{"compound": "monoclinic GaAlO3", "space_group": "C2/m", "method": "HSE", "highest Γ-point phonon frequency without LO–TO splitting (HSE06) [cm⁻¹]": 810, "HSE06 IIR of the most intense line [km/mol per formula unit]": 674, "volume-normalised total infrared band strength at the HSE06 level [km/mol per Å³]": 70.67, "relative contribution of the most intense peak to the total infrared intensity at the HSE06 level [%]": 19, "strongest IR-active phonon frequency from the HSE06 hybrid functional [cm⁻¹]": 656}
{"compound": "Zr2PbO2(103)", "space_group": "I4/mmm, #139", "method": "r²SCAN", "WF [eV]": 3.8}
{"compound": "In4Sb3P", "space_group": "Pmm2", "method": "Boltzmann equation in r2SCAN", "Wigner coherence term as a fraction of the total lattice thermal conductivity at 300 K (r2SCAN, Boltzmann transport) [%]": 0.53, "average frequency-normalised phonon linewidth at 300 K (Boltzmann transport, r2SCAN) [%]": 0.97}
{"compound": "SnSrTeO6", "space_group": "P312, #149", "method": "an optimally tuned hybrid (PBE-based)", "optimally tuned short-range exact-exchange fraction [%]": 27.4, "mean-square spread of the Wannier orbital chosen for optimal tuning [Å²]": 3.01}
{"compound": "Ni4DyAs2", "space_group": "P42/mnm, #136", "method": "r2SCAN, with independent particles", "k_film(193 nm)": 1.81, "n_film(193 nm)": 2.00, "film thickness required to reach an optical density of 3 at 193 nm [nm]": 58}
{"compound": "AlCr8Ta3(0001)", "space_group": "P3m1, #156", "system": "spin-unpolarized", "method": "r²SCAN", "γ_surf [J/m2]": 3.1}
{"compound": "TlHgLi2(212)", "space_group": "P4/mmm, #123", "method": "r2SCAN+rVV10", "WF [eV]": 3.5}
{"compound": "Al2GeO5", "space_group": "Cmcm, #63", "method": "r2SCANh", "heat of formation [eV per atom]": -2.7}